DFT results

r²SCAN+U predicts that Cr2 In1 O6 V1 in No. 146 (calculated at 600 K) has a size of cubic forces relative to harmonic forces in per cent for classical thermal motion of 21, a percentage contribution of four-phonon processes to the scattering of heat-carrying phonons of 5 and a coherences' conductivity κC as a percentage of total lattice thermal conductivity of 10.
r²SCAN predicts that SnB4S7 in Pmn21 (at 600 K) has a size of cubic forces relative to harmonic forces in per cent for classical thermal motion of 18, a percentage contribution of four-phonon processes to the scattering of heat-carrying phonons of 14 and a coherences' conductivity κC as a percentage of total lattice thermal conductivity of 19.
r²SCAN gives cubic hafnium(IV) nitride in No. 220 (calculated at 600 K) a size of cubic forces relative to harmonic forces in per cent for classical thermal motion of 14, a percentage contribution of four-phonon processes to the scattering of heat-carrying phonons of 9 and a coherences' conductivity κC as a percentage of total lattice thermal conductivity of 20.
r²SCAN+U gives CoPtRuO6 in P-31c (at 600 K) a size of cubic forces relative to harmonic forces in per cent for classical thermal motion of 21, a percentage contribution of four-phonon processes to the scattering of heat-carrying phonons of 7 and a coherences' conductivity κC as a percentage of total lattice thermal conductivity of 9.